α-aluminum(III) oxide in R-3c, no. 167, Oᵢ–Ge_Al complex, charge -3, atom: Al with 7 O at 1.83 to 2.35 Å, 1.9 Å from the defect | r2SCAN | ground-state Bader charge of Al: 2.52 e | Δq_Bader(Al) relative to the pristine bulk: 0.00 e
AlN (aluminium nitride), Sn_Al defect, charge +1, atom: Al with 4 N at 1.87 to 1.91 Å, 3.1 Å from the defect | r2SCAN | ground-state Bader charge of Al: 2.40 e | Δq_Bader(Al) relative to the pristine bulk: 0.00 e
bare Al(111), surface Al atom (bonded to 6 Al, and to Cl of the adsorbate; 0.3 Å above the adsorbate-free surface's top heavy atom) beside the adsorbed product of the step HfCl4 → HfCl3* + Cl*, coverage 0.91 per nm² | r2SCAN on r2SCAN+rVV10 geometries (remark: the product may have lower forms) | Bader charge on Al in the ground state: 0.84 e | final-state Bader charge of Al, including the core-hole charge: -0.38 e
Al_Ta in a-Ta₂N, mean over sites | r2SCAN (remark: a learned potential made the glass) | q_Bader(Al): 1.67 e | QTAIM atomic volume of Al: 7.5 Å³ | local moment on the Al atom: 0.0 μ_B | nearest-neighbour distance from Al: 1.94 Å
bare, unpassivated (110) NiAl, surface Al atom (bonded to 2 Ni and Al, and to 2 F and Cl of the adsorbate; 1.5 Å above the adsorbate-free surface's top heavy atom) beside reacted ClF3 (split into Cl (on Al and Ni) and 3 × F (on Al)), coverage 1.08 per nm² | r2SCAN on r2SCAN+rVV10 geometries (remark: other products may be lower) | Bader charge on Al in the ground state: 2.14 e | final-state Bader charge of Al, including the core-hole charge: 1.75 e
InGaZnO₄ (indium gallium zinc oxide) in P2/m, no. 10, Si_Ga–Al_Ga complex, Ga and Zn ordered in rows, charge +1, atom: Al with 4 O at 1.74 to 1.80 Å, part of the defect | r2SCAN | ground-state Bader charge of Al: 2.49 e
Al_W in a-Ru₄₆W₂₈N₂₆, mean over sites | r2SCAN (remark: a learned potential made the glass) | q_Bader(Al): 2.22 e | QTAIM atomic volume of Al: 5.0 Å³ | local moment on the Al atom: 0.0 μ_B | nearest-neighbour distance from Al: 1.92 Å
bare, unpassivated (110) RuAl, surface Al atom (bonded to 6 Ru and 4 Al, and to Cl of the adsorbate; level with the adsorbate-free surface's top heavy atom) beside reacted SiH3Cl (split into SiH (on Ru), 2 × H (on Ru) and Cl (on Al and Ru)), coverage 1.00 per nm² | r2SCAN on r2SCAN+rVV10 geometries (remark: other products may be lower) | Bader charge on Al in the ground state: 2.00 e | final-state Bader charge of Al, including the core-hole charge: 0.61 e
N₃Ta₄ in I4/mmm, no. 139, Al_N defect, an ordered alloy, the lowest of the inequivalent sites | r2SCAN | Al Bader charge: 0.18 e | atomic magnetic moment of aluminum: 0.0 μ_B | trace of the relaxation volume tensor: 13.6 Å³ | shortest Al-Ta interatomic distance: 2.41 Å | shortest Al-N interatomic distance: 3.13 Å
one aluminum atom on an unsupported 1H-MoTe₂ monolayer with a pair of tellurium vacancies stacked directly above one another in the two faces, where it lands | r2SCAN+rVV10 | q_Bader(Al): 0.84 e | Hirshfeld spin population of Al, N↑ − N↓: 0.57 μ_B | total magnetic moment: 1 μ_B | nearest-neighbour Al–Mo distance: 2.64 Å
Ta₂N (tantalum heminitride) in P-31m, no. 162, Al_Ta defect | r2SCAN | Al Bader charge: 1.43 e | atomic magnetic moment of aluminum: 0.0 μ_B | trace of the relaxation volume tensor: -2.1 Å³ | shortest Al-N interatomic distance: 2.17 Å
W in Im-3m, Al on W's site at the top of the slip by 1/2[1-11] on (110) | r2SCAN | aluminum Bader net charge at the nearest site to the fault plane: 1.58 e | shortest interatomic distance from Al at the site adjacent to the fault plane (closest site): 2.723 Å | Q_Bader(Al), far from the fault: 1.59 e | shortest interatomic distance to Al at a site far from the fault: 2.768 Å | V_rel (far from the fault): -1.4 Å³
diamond-cubic Ge in Fd-3m, Al on Ge's site next to interstitial O, at the measured lattice, charge -1, atom: Al with 1 O at 1.69 Å and 3 Ge at 2.41 to 2.43 Å, part of the defect | r2SCAN | ground-state Bader charge of Al: 2.07 e
bare (0001)-oriented ruthenium surface, Al atom (bonded to 3 C, and to 3 Ru of the surface) of intact adsorbed AlEt3, coverage 0.99 per nm² | r2SCAN on r2SCAN+rVV10 geometries (remark: partly dissociated, with a bond stretched by over 18%) | Bader charge on Al in the ground state: 2.10 e | final-state Bader charge of Al, including the core-hole charge: 1.37 e | change in adsorbate Bader electron population from the ground state to the core-hole state (overestimates electron transfer): 1.41
RhAl in Pm-3m, Al on Rh's site at the antiphase boundary on (110), with a shift of 1/2[1-11], after sliding sideways from the ideal structure | r2SCAN | aluminum Bader net charge at the nearest site to the fault plane: 1.04 e | shortest interatomic distance from Al at the site adjacent to the fault plane (closest site): 2.635 Å | Q_Bader(Al), far from the fault: 0.87 e | shortest interatomic distance to Al at a site far from the fault: 2.647 Å | V_rel (far from the fault): 3.8 Å³
dehydrated amorphous SiO₂ surface exposing strained silicon atoms and bearing 1.4 free OH groups per square nanometer, Al atom (in AlCl2; bonded to 2 Cl, and to 2 O of the surface) of reacted AlCl3 (split into AlCl2 (on O) and Cl (on Si)), coverage 0.69 per nm² | r2SCAN on r2SCAN+rVV10 geometries (remark: one small patch, and a learned potential made the glass; the surface is metastable, as it has a lower form; other products may be lower) | Bader charge on Al in the ground state: 2.44 e | final-state Bader charge of Al, including the core-hole charge: 2.75 e | change in adsorbate Bader electron population from the ground state to the core-hole state (overestimates electron transfer): 0.27